Computed values

At the r²SCAN+rVV10 level, the reaction O-Co(C5H5)* + H2 → O-CoH* + CpH (co-reactant's ligand exchange; following O-H* + CoCp2 → O-Co(C5H5)* + CpH; the grafted Co is bonded to one O and one OH of the surface) on α-cristobalite SiO2(101) with single silanols (one OH per surface Si) at 4.9 per nm² (periodic surface cell, 1.63 nm²) (remark: the reference surface isn't in its lowest form) shows a transition-state interatomic distance of the H–C bond made in the reaction of 1.47 angstrom, a transition-state interatomic distance of the Co–H bond made in the reaction of 1.46 angstrom, a R(H-H) in the transition-state geometry, bond broken of 1.98 angstrom, a TS bond length r(Co–C), shortest of 5 bonds broken in the reaction of 2.03 angstrom, a TS bond length r(Co–C), longest of 5 bonds broken in the reaction of 2.16 angstrom and a minimum possible magnitude of the imaginary frequency at the saddle point of 638 cm-1.
According to ωB97X-D3(BJ), gaseous CrO2Et2 (name: diethyldioxochromium) has a net atomic charge of chromium in the Hirshfeld scheme of 0.69 e, a Hirshfeld (stockholder) charge of each O atom of -0.33 e and a Hirshfeld charge q(Et) of each ethyl ligand of -0.02 e.
According to DLPNO-CCSD(T)/CBS//B3LYP-D4 plus ωB97M-V/SMD solvation, the cleavage of the Si–Cl bond in the SiH(SiH3)2–Cl cluster model of halogen-etched silicon by HF2⁻ in aqueous solution (extra explicit waters: 3, etchant: 1 M, mechanism: associative) (remark: this method missed its lab check; no saddle was found, so a constrained structure stands in for it) has a ΔG of TS2 vs. separated reactants (Si–Cl cleavage, 25 °C) of -3.4 kJ mol⁻¹.
According to DD-r²SCAN + one-dimensional multiphonon theory with HSE06 coupling, a substitutional Al impurity at the Zn site complexed with an In vacancy in InGaZnO4 (#10) (cation-ordered structure, In site coordinated by 6 O, average distance 2.19 Å, total magnetic moment 1 μB for q = -1 and 0 μB for q = -2) (remark: such values missed their lab check badly, and real capture can be far faster) has a direct nonradiative multiphonon electron capture cross section at T = 300 K, initial charge state -1 of 9.8e-19 cm².
According to r²SCAN ΔSCF on r²SCAN+rVV10 geometries, an N atom (bonded to 2 C and Si, and to Zn of the surface) of intact adsorbed SiMe3(NMe2) on bare zinc-blende ZnS(110) (coverage 0.82 per nm²) (remark: its lab check passed, but had no case like this) has a N 1s core-level binding energy (CLBE, from the surface's pre-adsorption vacuum level, aligned to one measured peak) of 404.58 eV.
At the G0W0@ωB97X-D3(BJ)//ωB97X-D3(BJ) level, gaseous MgH(OEt) (name: ethoxohydridomagnesium) (remark: not checked against measurements) shows a vertical ionization energy from occupied level 8 (counted from the HOMO, degenerate levels as one) of 23.5 eV and a vertical ionization energy from occupied level 9 (counted from the HOMO, degenerate levels as one) of 29.5 eV.
At the DFT-r2SCAN level, an O atom (bonded to 4 In at 2.13 to 2.27 Å) in amorphous In-Ga oxide (In:Ga = 2:1) (defect-free, quenched sample 3) (remark: such values missed their lab check; a learned potential made the glass; the sign means little, as η is near 1) shows a nuclear quadrupole coupling constant C_Q of ¹⁷O of 2.80 MHz and an asymmetry η_Q of the quadrupole coupling tensor of 0.96.
At the DD-PBE0 on HSE06 geometries level, a substitutional La impurity at the Zr site complexed with a substitutional Y impurity at the Hf site in ordered Hf0.5Zr0.5O2 (#7) (polar orthorhombic phase, Hf and Zr in alternate (001) planes, charge -1, spin 1/2, about C1 symmetry, nucleus: Zr with 7 O at 2.03 to 2.31 Å, 2.13 Å from the atom with the most spin) (remark: this charge is never the stable one; the isotropic part lacks core polarization) shows a ⁹¹Zr dipolar hyperfine term T (A∥ = a_iso + 2T) of -1.00 MHz.
According to DD-RSH-CAM, a substitutional Ni impurity at the Si site in hafnon (HfSiO4) (remark: less sure for a partly filled d or f shell; this method missed its lab check) has an E(0/+) - E_VBM of 1.73 eV, an E_CBM - E(0/+) of 7.16 eV, an E(−/0) - E_VBM of 2.11 eV, an E_CBM - E(−/0) of 6.78 eV, an E(2−/−) - E_VBM of 4.45 eV and an E_CBM - E(2−/−) of 4.45 eV.
According to r²SCAN + transition-state theory with a kT/h prefactor, N vacancy close to the GaN(0001)/Al2O3 interface (6.1 Å into the GaN from interface 2, the N face, (000-1), of GaN against Al2O3, total charge +2, reaction: H in the N vacancy → the vacancy + H on a nearby anion) (remark: one path at one site in one model; the products have a lower arrangement; not checked against measurements) has a common logarithm of the zero-point-corrected back-reaction rate in s⁻¹ at 125 °C of 3.8 and a common logarithm of the zero-point-corrected back-reaction rate in s⁻¹ at 400 °C of 7.7.
According to rev-vdW-DF2, Rh(EtCp) adsorbed on Rh(100) has an adsorbate net charge from Bader charge analysis of 0.22 e, an adsorbate-induced work function change, one adsorbate per 1.16 nm² of -0.98 eV and a wavenumber of the stiffest harmonic adsorbate mode of 3155 cm-1.
According to binary-encounter-Bethe (BEB) theory on G0W0 levels//ωB97X-D3(BJ), gaseous Ir(CO)(NH3) (name: ammine(carbonyl)iridium) (remark: not checked against measurements) has a total electron ionization cross section at 8 eV of 0.157 Å², a total electron ionization cross section at 10 eV of 1.49 Å², a total electron ionization cross section at 12 eV of 2.93 Å², a total electron ionization cross section at 15 eV of 4.81 Å², a total electron ionization cross section at 20 eV of 7.74 Å² and a total electron ionization cross section at 30 eV of 11.7 Å².
At the PBEsol on HSE06 geometries level, a substitutional C impurity at the B site complexed with a substitutional O impurity at the N site in BN (#216) (charge -1, spin 1/2, about Cs symmetry, nucleus: N with 3 B at 1.48 to 1.49 Å, 2.32 Å from the atom with the most spin) shows an a_iso(¹⁴N) of 30.7 MHz, a dipolar hyperfine coupling T of ¹⁴N (A∥ = A_iso + 2T) of 4.69 MHz, a ¹⁴N NQCC of -2.16 MHz and a Voronoi atomic spin population ρ of 0.086 electrons.
According to r²SCAN+rVV10, the reaction Si-CH3 + CH3OH → Si-OCH3 + CH4 of one molecule with one Si-CH3 bond in porous organosilicate glass (SiCOH) with two methyl groups to three Si (modelled as Si27C18O45H54) (at one 1.83 Å bond picked as typical, with the attacked Si bonded to 3 O and 1 C, and the leaving C to 3 H and 1 Si at angles of 110°, 110° and 112° to the bond, with the molecule beside it, before it reacts) (remark: the glass is a bond-switching model) has a Bader charge on Si at the site of attack of 3.16 e, a QTAIM charge of the leaving C atom of -0.75 e, a Bader charge on the O atom of the molecule of -1.19 e and a transferred-H Bader charge of 0.62 e.
At the HSE06 on r²SCAN geometries level, an O atom (bonded to 1 In and 2 Ga; 2.04 Å from the defect) at an O vacancy (charge +2; the missing O was bonded to 2 In and 1 Ga; nearest metals In at 2.1 Å, In at 2.7 Å, Ga at 3.0 Å, Ga at 3.0 Å and Ga at 3.2 Å) in amorphous In-Ga oxide (In:Ga = 1:1) (remark: such values missed their lab check; a learned potential made the glass; includes a lasting rearrangement of the glass) shows a nuclear quadrupole coupling constant C_Q of ¹⁷O of -5.41 MHz.
At the BEEF-vdW on rescaled rev-vdW-DF2 geometries level, Pd substituting for one Ti atom 4.2 Å beneath the Si-terminated (021) surface of C49-TiSi2 (axes a < c < b) (remark: the same calculation in rev-vdW-DF2 missed its lab check on pure metals; the real surface would probably be partly covered by its own adatoms) shows a reaction energy ΔE for host + Pd(s) → Pd-substituted host + Ti(s) of 2.61 eV and a ΔE_seg (this site minus the equivalent site at 4.5 Å depth) of 0.07 eV.